Calculated properties

With DFT-r2SCAN, we obtain for Mg<sub>2</sub>MnN<sub>3</sub> [#2] (-2% axial strain in the [001] direction) a largest on-site spin moment of 1.390 μB.